DFT results

When Lu on Hf's site next to Zr on Hf's site in monoclinic HfO2 [P21/c] (charge +1, spin 1, about C1 symmetry, nucleus: Lu with 7 O at 2.13 to 2.43 Å, part of the defect, 2.25 Å from the atom with the most spin) is calculated with HSE06 (remark: the isotropic part lacks core polarization), the smallest-magnitude principal ¹⁷⁵Lu hyperfine value is -9.11 MHz, the principal ¹⁷⁵Lu hyperfine value (middle in size) is -21.2 MHz and the principal ¹⁷⁵Lu hyperfine value (largest in size) is -24.9 MHz.